First-principles data

## Mg2 Pt2 Sr1 [I4/mmm, No. 139]
DFT (r2SCAN) results
Bader partial charge averaged over Sr sites: 1.42 e
Bader partial charge averaged over Mg sites: 1.52 e
Bader partial charge averaged over Pt sites: -2.23 e

## Na4 O8 Pd3 Zn1 [C2/m, No. 12]
DFT (r2SCAN) results
Bader partial charge averaged over Na sites: 0.87 e
Bader partial charge averaged over Zn sites: 1.27 e
Bader partial charge averaged over Pd sites: 1.25 e
Bader partial charge averaged over O sites: -1.06 e

## C1 Ge2 Pu1 Tc2 [P4/mmm, No. 123]
DFT (r2SCAN) results
Bader partial charge averaged over Pu sites: 1.44 e
Bader partial charge averaged over Tc sites: 0.28 e
Bader partial charge averaged over Ge sites: -0.40 e
Bader partial charge averaged over C sites: -1.21 e

## C20H16Br2CuN8O8 [P-1]
r²SCAN+rVV10 results
Bader partial charge averaged over Cu sites: 1.19 e
Bader partial charge averaged over C sites: 0.73 e
Bader partial charge averaged over O sites: -1.25 e
Bader partial charge averaged over N sites: -1.32 e
Bader partial charge averaged over H sites: 0.30 e
Bader partial charge averaged over Br sites: 0.01 e

## Ba3 O9 Pu2 Zn1 [P-3m1, No. 164]
r²SCAN+U results
Bader partial charge averaged over Ba sites: 1.59 e
Bader partial charge averaged over Zn sites: 1.39 e
Bader partial charge averaged over Pu sites: 2.52 e
Bader partial charge averaged over O sites: -1.25 e

## Nb2Se3 [C2/m]
r²SCAN+rVV10 results
Bader partial charge averaged over Nb sites: 1.23 e
Bader partial charge averaged over Se sites: -0.82 e

## Ag1 F6 K2 Rb1 [P2_1/c, No. 14]
DFT (r2SCAN) results
Bader partial charge averaged over Rb sites: 0.91 e
Bader partial charge averaged over K sites: 0.90 e
Bader partial charge averaged over Ag sites: 1.57 e
Bader partial charge averaged over F sites: -0.71 e

## Fe1 Mo1 O6 Ti1 [P4_2nm, No. 102]
r²SCAN+U results
Bader partial charge averaged over Fe sites: 1.60 e
Bader partial charge averaged over Ti sites: 2.41 e
Bader partial charge averaged over Mo sites: 2.92 e
Bader partial charge averaged over O sites: -1.16 e

## Ho1 Ni2 P2 [I4/mmm, No. 139]
DFT (r2SCAN) results
Bader partial charge averaged over Ho sites: 1.66 e
Bader partial charge averaged over Ni sites: -0.05 e
Bader partial charge averaged over P sites: -0.78 e

## HfZr2Ni2AuZn3 [Amm2]
DFT (r2SCAN) results
Bader partial charge averaged over Hf sites: 1.61 e
Bader partial charge averaged over Zr sites: 1.58 e
Bader partial charge averaged over Ni sites: -1.36 e
Bader partial charge averaged over Au sites: -1.30 e
Bader partial charge averaged over Zn sites: -0.25 e

## Ga1 Rh2 [P6_3/mmc, No. 194]
DFT (r2SCAN) results
Bader partial charge averaged over Rh sites: -0.33 e
Bader partial charge averaged over Ga sites: 0.65 e

## rutile-type RuO2
DFT (r2SCAN) results
Bader partial charge averaged over Ru sites: 1.89 e
Bader partial charge averaged over O sites: -0.94 e

## Cr1 F6 Fr2 Tl1 [Fm-3m, No. 225]
r²SCAN+U results
Bader partial charge averaged over Fr sites: 0.93 e
Bader partial charge averaged over Tl sites: 0.88 e
Bader partial charge averaged over Cr sites: 2.04 e
Bader partial charge averaged over F sites: -0.80 e

## Au1 Fr1 S3 Si1 [C2/m, No. 12]
r²SCAN+rVV10 results
Bader partial charge averaged over Fr sites: 0.85 e
Bader partial charge averaged over Au sites: 0.03 e
Bader partial charge averaged over Si sites: 2.68 e
Bader partial charge averaged over S sites: -1.19 e

## monoclinic double perovskite Sr2HoSbO6
DFT (r2SCAN) results
Bader partial charge averaged over Sr sites: 1.62 e
Bader partial charge averaged over Ho sites: 2.17 e
Bader partial charge averaged over Sb sites: 3.05 e
Bader partial charge averaged over O sites: -1.41 e

## Bi7 C12 Fe8 Pr21 [Fm-3m, No. 225]
DFT (r2SCAN) results
Bader partial charge averaged over Pr sites: 1.45 e
Bader partial charge averaged over Fe sites: 0.27 e
Bader partial charge averaged over C sites: -1.68 e
Bader partial charge averaged over Bi sites: -1.77 e

## Zr2Co2Zn [Immm]
DFT (r2SCAN) results
Bader partial charge averaged over Zr sites: 1.38 e
Bader partial charge averaged over Co sites: -1.18 e
Bader partial charge averaged over Zn sites: -0.42 e

## Cd1 Hg1 S1 Te1 [R3m, No. 160]
r²SCAN+rVV10 results
Bader partial charge averaged over Hg sites: 0.24 e
Bader partial charge averaged over Cd sites: 0.88 e
Bader partial charge averaged over Te sites: -0.28 e
Bader partial charge averaged over S sites: -0.84 e

## C14H12Co3N2O12 [P-1, No. 2]
r²SCAN+rVV10 results
Bader partial charge averaged over N sites: -1.34 e
Bader partial charge averaged over H sites: 0.36 e
Bader partial charge averaged over Co sites: 1.42 e
Bader partial charge averaged over C sites: 0.65 e
Bader partial charge averaged over O sites: -1.25 e

## Cs4 O4 Pb1 [P2_1/c, No. 14]
r²SCAN+rVV10 results
Bader partial charge averaged over Cs sites: 0.81 e
Bader partial charge averaged over Pb sites: 1.77 e
Bader partial charge averaged over O sites: -1.26 e

## Pd14 Sb1 Sn1 [P4/mmm, No. 123]
DFT (r2SCAN) results
Bader partial charge averaged over Pd sites: -0.12 e
Bader partial charge averaged over Sn sites: 0.92 e
Bader partial charge averaged over Sb sites: 0.73 e

## Mo2Cr [P-3m1]
DFT (r2SCAN) results
Bader partial charge averaged over Mo sites: -0.16 e
Bader partial charge averaged over Cr sites: 0.33 e

## Fr4As2S5 [Cm]
r²SCAN+rVV10 results
Bader partial charge averaged over Fr sites: 0.82 e
Bader partial charge averaged over As sites: 0.74 e
Bader partial charge averaged over S sites: -0.95 e

## Nb4 Pd1 Ta5 [P4/mmm, No. 123]
DFT (r2SCAN) results
Bader partial charge averaged over Ta sites: 0.15 e
Bader partial charge averaged over Nb sites: 0.12 e
Bader partial charge averaged over Pd sites: -1.22 e